Computed values

DFT (r2SCAN) predicts that a pair of C11b MoSi2(110) leads with 2.8 × 10¹⁴ atoms cm⁻² of N between them (stacking from bottom to top, close-packed rows parallel) (remark: an idealized interface) has a net charge per unit area of the N from Bader analysis of -6.4 e/nm².
RPBE on rescaled r2SCAN geometries predicts that a free-standing 0.92 nm diameter [111] nanowire of Ir (space group Fm-3m) (31 atoms per repeat) (remark: a lower magnetic state may have been missed; functionals differ widely on its moments) has a largest local magnetic moment on any atom of 0.51 Bohr magnetons, a lowest site magnetic moment (largest moment taken as positive) of -0.07 Bohr magnetons and a net magnetic moment per 31-atom cell (sum of atomic moments) of 6.95 Bohr magnetons.
ωB97M(2)//PBE0-D3(BJ) predicts that the gas-phase reaction B(NMe2)(OiPr)2 → B(NMe2)(OiPr) + OiPr (remark: not checked against measurements) has a bond dissociation enthalpy (BDE) at 298 K of 538.5 kJ/mol.
r2SCAN+rVV10 gives bare Ag(111) following iodine adsorption, 4.6 × 10¹⁴ cm⁻² I added (0.86 nm² slab cell) (remark: from a provisional projection) an avg. ICOHP (Ag–Ag back bonds, intact), before modification, surface Ag binding 1 added I of -0.62 eV and a ⟨ICOHP⟩ of intact Ag–Ag backbonds, after modification, surface Ag with 1 added I of -0.60 eV.
r2SCAN-D4//ωB97X-D3(BJ) gives the gas-phase ion-pair formation e⁻ + Mn(EtCp) → Mn⁺ + EtCp⁻ + e⁻ (remark: not checked against measurements) a 0 K thermochemical threshold energy of 8.14 eV.
HSE06-D3//r2SCAN+rVV10 predicts that PhSH adsorbed on Si0.5Ge0.5(100)-(2×1), with one H on each dimer atom (molecular adsorbate, areal density 0.82 nm⁻²) (remark: not checked against measurements; one random arrangement of the alloy) has an E_slab+ads − E_slab − E_ads,free of -0.57 eV.
rev-vdW-DF2 gives dissociation of adsorbed CN into C* and N* on Ru(0001) (remark: not checked against measurements) a reaction energy for separately adsorbed reactants and products of -0.95 eV.
PBE0-D3(BJ)//ωB97X-D3(BJ) predicts that the gas-phase ion-pair formation e⁻ + InH(NMe3) → InH⁻ + NMe3⁺ + e⁻ (remark: not checked against measurements) has a 0 K thermochemical threshold energy of 7.72 eV.
rev-vdW-DF2 gives the band of the Ge-H stretch of GeH bonded to three Si (one mode per cell) at the reacting site after the step SiH3CH3(g) → SiH2CH3* + H* (at neighbouring atoms of two dimers in one row (bare Ge and bare Ge)) on clean Si(001)-2×1 (2.4 nm² cell) (remark: the product may have lower forms) a mean bond length ⟨r⟩ of the stretching bonds of 1.559 angstrom.
HSE06 on r2SCAN+rVV10 geometries gives Al0.67Sc0.33N with 8.33% cation-site Y doping in the layered-hexagonal (h-BN-type) phase, layers held planar (pinned to the wurtzite polymorph's (0001) surface mesh, biaxial in-plane strain of -1%, cation disorder from a single Al28Sc16Y4N48 SQS) (remark: not checked against measurements) a valence band offset (this phase's VBM minus the wurtzite film's, aligned on the anions) of 1.31 eV and a CBM relative to the wurtzite film's CBM (anion-aligned) of -0.86 eV.
rev-vdW-DF2 gives the reaction cyclo[C(CHCH2)CHCHCHCH]* + O* → cyclo[C(CHCH)CHCHCHCH]* + OH* on Mo(110) a length of the breaking C-H bond in the transition state of 1.57 angstrom, a H-O separation at the saddle point for the nascent bond of 1.21 angstrom, a magnitude of the TS imaginary frequency with the slab atoms held fixed of 1388 1/cm, a net QTAIM charge on the adsorbate in the transition state of -2.29 e and a zero-point energy contribution to the forward activation barrier of -0.13 eV.
rev-vdW-DF2 gives a 4-layer stack of GaS in AbbA BccB AbbA BccB stacking (atomic planes listed from the bottom, A/B/C for anions and a/b/c for cations) (remark: not checked against measurements) an energy of the valence band top measured from the vacuum level above of -5.927 eV and a CBM vs. vacuum (top surface) of -4.180 eV.
hybrid DFT (HSE06) gives polar orthorhombic HfO2 (space group Pca2_1) with 12.5% of the cations replaced by Sc and 6.25% of the anions replaced by F (no applied stress, random alloy modelled by one Hf28Sc4O60F4 SQS, single-domain, axis convention: 1 the longest axis, 3 parallel to P on the fluorite-referenced branch) (remark: not checked against measurements) a piezoelectric coefficient e33 of -1.11 C m⁻², a piezoelectric coefficient e31 of -1.78 C m⁻², a piezoelectric coefficient e32 of -1.36 C m⁻², a piezoelectric coefficient e15 of -0.36 C m⁻² and a piezoelectric coefficient e24 of 0.41 C m⁻².
r2SCAN on HSE06 geometries gives substitutional chromium on the zinc site (Cr_Zn) in B4 ZnO (charge +2, spin 1, about C3v symmetry, nucleus: O with 4 Zn at 1.94 to 1.99 Å, 3.79 Å from the atom with the most spin, mean of 6 alike) a ¹⁷O NQCC of 0.30 MHz and a Voronoi atomic spin population ρ of 0.001 electrons.
transition-state theory on HSE06-D3(BJ)//r2SCAN+rVV10 gives the reaction O-H* + Ru(EtCp)2 → O-Ru(EtCp)* + EtCpH (Ru(EtCp)2 = bis(ethylcyclopentadienyl)ruthenium) at a full inhibitor layer of bis(dimethylamino)dimethylsilane (bound by SiMe2(NMe2)2 + H* → SiC4H12N* + C2H7N; 2.0 per nm²) on β-Si3N4(0001) with 6.0 OH/nm² and 6.0 NH/nm² (A = 1.50 nm², P = 10 Pa) (remark: not checked against measurements; from a constrained structure, not a true saddle; the final products' energy is unknown; the slab has a lower form; with estimated vibrations) a log10 of the net turnover frequency in s⁻¹ at 150 °C, neglecting competing reactions of -46.9, a log10 of the net turnover frequency in s⁻¹ at 250 °C, neglecting competing reactions of -38.2 and a log10 of the net turnover frequency in s⁻¹ at 350 °C, neglecting competing reactions of -32.2.
optB88-vdW//rev-vdW-DF2 gives CHCCCH2CHC adsorbed on Rh(211) (remark: the same calculation in rev-vdW-DF2 missed its lab check) an energy of formation from CH4(g) and H2(g) of 5.60 eV.
HSE06 on r2SCAN geometries gives an O atom (bonded to 3 In and 1 Ga; 3.87 Å from the defect) at an O vacancy (charge +2; the missing O was bonded to 1 In and 3 Ga; nearest metals Ga at 2.2 Å, In at 2.3 Å, Ga at 2.5 Å, Ga at 2.6 Å and Ga at 3.0 Å) in amorphous phase of In-Ga-Zn-O with 1:3:2 cation stoichiometry (remark: such values missed their lab check; a learned potential made the glass) a nuclear quadrupole coupling constant C_Q of ¹⁷O of -3.38 MHz.
LAK ΔSCF on r2SCAN geometries gives an O atom (neighbours Ga at 1.85 Å (which has 4 O), Zn at 2.00 Å (4 O), In at 2.09 Å (6 O), Zn at 2.14 Å (5 O); 2.42 Å from the defect) at interstitial H (charge -1; as H on metal; nearest metals Zn at 1.6 Å, Zn at 1.7 Å, Ga at 2.5 Å, Ga at 2.8 Å and In at 3.5 Å) in amorphous InGaZnO4 (remark: not checked against measurements; a learned potential made the glass; usually not the lowest form at this charge; includes a lasting rearrangement of the glass; without the cell's charged background, about 0.2 eV higher per unit of positive charge) an O 1s core-level binding energy shift relative to the O average in the defect-free film of -0.12 eV.
r2SCAN on r2SCAN+rVV10 geometries predicts that one CO molecule in SiO2 (amorphous, densified) (remark: not checked against measurements; the glass is a bond-switching model) has an E(host + gas) − E(host) − E(free gas) at the most stable site (median of 5 cells) of 0.19 eV.
rev-vdW-DF2//r2SCAN+rVV10 gives AlMe2Cl adsorbed on bare tetragonal SrTiO3(001), SrO-ended (molecular adsorbate, areal density 0.83 nm⁻²) (remark: not checked against measurements; the real surface's reconstruction is left out) an Ead with ½ E([AlMe2Cl]2) as the gas-phase reference of -2.63 eV.
r2SCAN+rVV10//rev-vdW-DF2 predicts that the reaction Nb(N(CH3)2)* + H* → Nb* + HN(CH3)2* on Si-terminated NbSi2(10-12) (remark: this method puts whole depositions too far uphill; the surface itself rearranges) has a reaction energy for separately adsorbed reactants and products of 0.66 eV.
r2SCAN+rVV10 predicts that the etch step *Ga + *AsH2 + HF(g) → *Ga-F + AsH3(g) (HF turning AsH2 into AsH3; once the site has reacted with 1 HF) on GaAs(110), with one OH on each top Ga and one H on each top As (1.35 nm² slab cell) (remark: not checked against measurements; a higher saddle may lie on the way; a lower path may exist; a surface atom is also pulled from its site; the saddle covers only a later part of the step; the saddle covers only part of the step; the surface is metastable, as it has a lower form) has a barrier for the reverse step, starting from the adsorbed products of 0.21 eV.
one-shot HSE06 on r2SCAN+rVV10 orbitals and geometries gives an M-phase (P21/c) HfO2 (100) film with 6 layers of metal ions and vacuum on both sides (bare surfaces) (remark: not checked against measurements; the k-mesh can miss a band edge) an electron affinity measured from the bulk EC to the mean of the two surface vacuum levels of 2.92 eV.
CCSD(T)//PBE0-D3(BJ) gives the gas-phase reaction Nb((CH3)3CN)(N(CH3)2)3 → Nb((CH3)3CN)(N(CH3)2)2 + N(CH3)2 (remark: not checked against measurements) a molar enthalpy of reaction at 298 K of 351.1 kJ/mol.